Formula	Symmetry	System	Functional	Result
trigonal Sr2MnZnO2S2	P3m1, no. 156	-	rSCAN	highest spin magnetic moment among all atomic sites 4.267 Bohr magnetons
trigonal AgAuAl2S4	P3m1, no. 156	(2+2) SL	PET-OMat-S (machine-learned potential)	enthalpy of formation -0.62 eV/atom